{"formula": "Ga1 In2 N6 Sc3", "sg": "No. 146", "xc": "DFT (PBE)", "remark": "without LO-TO splitting", "maximum zone-center phonon frequency (no LO-TO splitting) [1/cm]": 599}
{"formula": "Al1 Ru1 Ta1 Ti1", "sg": "No. 47", "xc": "DFT-LDA", "mean density of states in a window of roughly ±0.2 eV centred on E_F [states/eV per atom]": 0.867, "⟨v_F⟩ [10⁵ m/s]": 3.865}
{"formula": "Pt", "sg": "Fm-3m", "case": "+1.6% biaxial strain in the (001) plane", "xc": "PET-OMAD-S (machine-learned potential)", "E(ε) − E(0) [meV atom⁻¹]": 2.658, "average in-plane stress (tensile positive) [GPa]": 1.674}
{"formula": "PdCuNiSn", "sg": "Pmm2", "xc": "PET-OMat-S (machine-learned potential)", "mean atomic volume [Å³/atom]": 14.7}
{"formula": "Ti3Pt3Ge2Si", "sg": "P3m1", "case": "+1% biaxial strain in the (0001) plane", "xc": "DFT (PBE)", "(0001) out-of-plane strain [%]": -0.734}
{"formula": "ordered Al₀.₅In₀.₅", "sg": "No. 187", "xc": "PBE+D3", "mean atomic volume [Å³/atom]": 21.8}
{"formula": "GaAlAs2", "sg": "Pmc21", "xc": "HSE06@PBE", "theoretical lowest direct band-gap energy E_dir [eV]": 1.770}
{"formula": "KVH3", "sg": "Pm-3m", "xc": "PET-OMat-S (machine-learned potential)", "enthalpy of formation [eV/atom]": -0.03}
{"formula": "ordered ZnS₀.₂₅Se₀.₂₅Te₀.₅", "sg": "No. 156", "xc": "DFT (PBEsol)", "m_h* (harmonic average over directions) [m_0]": 0.231}
{"formula": "MgScInC", "sg": "P-6m2", "xc": "rev-vdW-DF2", "mean density of states in a window of roughly ±0.2 eV centred on E_F [states/eV per atom]": 0.531}
{"formula": "B6N5P", "sg": "Cm", "case": "+2% biaxial strain in the (010) plane, other dimensions held", "xc": "MACE-MPA-0 (machine-learned potential)", "E(ε) − E(0) [meV atom⁻¹]": 12.85, "average in-plane stress (tensile positive) [GPa]": 14.31}
{"formula": "ordered Hf₀.₅Zr₀.₂₅Ti₀.₂₅N", "sg": "No. 65", "case": "+5.4% shear strain between [001] and [010]", "xc": "DFT (PBE)", "mean density of states in a window of roughly ±0.2 eV centred on E_F [states/eV per atom]": 0.374, "E(ε) − E(0) [meV atom⁻¹]": 13.64, "shearing stress (τ) [GPa]": 7.122}
{"formula": "SnSSe", "sg": "P3m1", "case": "+2.4% uniaxial strain along [1-100]", "xc": "PBE+D3(BJ)", "lattice parameter along the a axis [Å]": 3.817, "c-axis lattice parameter [Å]": 17.53, "density [g/cm^3]": 5.248, "average nearest-neighbor distance [Å]": 2.650, "shortest S–neighbor distance in the first coordination shell [Å]": 2.602, "maximum first-shell S–neighbour separation r_max [Å]": 2.649}
{"formula": "YPt2Ga2", "sg": "I4/mmm", "case": "-3% biaxial strain in the (110) plane", "xc": "DFT (PBE)", "remark": "doubtful", "E(ε) − E(0) [meV atom⁻¹]": 7.278}
{"formula": "Bi2 Fe1 O6 Ru1", "sg": "No. 12", "xc": "LAK", "remark": "doubtful: it includes the strain energy of another functional's geometry", "enthalpy of formation [eV/atom]": -1.24}
{"formula": "Cd2SSe", "sg": "P3m1", "case": "+3% biaxial strain in the (11-20) plane, other dimensions held", "xc": "DFT (PBEsol)", "E(ε) − E(0) [meV atom⁻¹]": 16.08, "average in-plane stress (tensile positive) [GPa]": 3.315}
{"formula": "Co1 Fe14 Ni1", "sg": "No. 65", "case": "+1% biaxial strain in the (001) plane", "xc": "EAM (force field)", "E(ε) − E(0) [meV atom⁻¹]": 2.334, "average in-plane stress (tensile positive) [GPa]": 3.130}
{"formula": "Mo1 Nb3 O8", "sg": "No. 65", "xc": "PET-OMat-S (machine-learned potential)", "shear modulus (VRH average) [GPa]": 78.39, "E_VRH [GPa]": 207.3, "ν_H": 0.322, "longitudinal acoustic velocity (polycrystalline average) [km s⁻¹]": 7.306, "v_t (polycrystal) [km s⁻¹]": 3.740, "θ_D from the mean sound velocity [K]": 538.8}
{"formula": "Se2 Ta1", "case": "2D form", "xc": "DFT (PBE)", "electron work function [eV]": 5.37}
{"formula": "SrHfO3", "sg": "R3m", "case": "at 20 GPa", "xc": "B3LYP", "theoretical band gap [eV]": 5.86, "expt.": "SrHfO3 (cubic perovskite, Pm-3m) at ambient pressure: band gap 6.1 eV"}
{"formula": "Ge4 Si3 Ta1", "sg": "No. 215", "xc": "PET-OMat-S (machine-learned potential)", "compression modulus [GPa]": 68}
{"formula": "B2 ScAg", "xc": "DFT (PBE)", "density [g/cm^3]": 6.245, "average nearest-neighbor distance [Å]": 2.977, "lattice parameter along the a axis [Å]": 3.438, "average of the 8 shortest interatomic distances from the Sc site [Å]": 2.977, "expt.": "a = 3.412 Å (CsCl type, 298 K)"}
{"formula": "ordered Hf₀.₅Zr₀.₅GeO₄", "sg": "No. 82", "xc": "WC", "remark": "doubtful: it includes the strain energy of another functional's geometry", "enthalpy of formation [eV/atom]": -2.66}
{"formula": "LiInPb2O6", "sg": "Pmm2", "xc": "MACE-MPA-0 (machine-learned potential)", "mean atomic volume [Å³/atom]": 15.5}
{"formula": "Ba2 Cr1 O8 Si2", "sg": "No. 100", "xc": "MACE-MPA-0 (machine-learned potential)", "compression modulus [GPa]": 82}
{"formula": "Mo1 S2", "case": "2D form, on the lattice of MoSe2", "xc": "PBE0@PBE", "theoretical lowest direct band-gap energy E_dir [eV]": 2.445}
{"formula": "F6 Hf1 Rb2", "sg": "No. 164", "xc": "HSE06@PBE", "theoretical lowest direct band-gap energy E_dir [eV]": 9.295}
{"formula": "C3 Ge1 Si4", "sg": "No. 215", "case": "-2% biaxial strain in the (001) plane", "xc": "PET-MAD-S 1.6 (machine-learned potential)", "mean atomic volume [Å³/atom]": 12.2}
{"formula": "Mg7Ta", "sg": "Fm-3m", "xc": "DFT (PBE)", "remark": "without LO-TO splitting", "maximum zone-center phonon frequency (no LO-TO splitting) [1/cm]": 304}
{"formula": "Ba2 La1 O6 V1", "sg": "No. 12", "xc": "DFT (PBEsol)", "lowest zone-center optical phonon frequency (negative if imaginary) [1/cm]": 41.92}
{"formula": "Ge1 Si1 W1", "sg": "No. 8", "xc": "DFT (PBE)", "enthalpy of formation [eV/atom]": -0.11}
{"formula": "Ta6 Ti1", "sg": "No. 148", "case": "+2.25% biaxial strain in the (0001) plane", "xc": "DFT (PBEsol)", "lattice parameter along the a axis [Å]": 12.54, "c-axis lattice parameter [Å]": 2.755, "density [g/cm^3]": 15.06, "average nearest-neighbor distance [Å]": 2.755, "shortest Ta–neighbor distance in the first coordination shell [Å]": 2.755, "maximum first-shell Ta–neighbour separation r_max [Å]": 2.903}